[HISS] Zn2Hf2BiSb (Imma, #74): calculated band-gap energy = 0.00 eV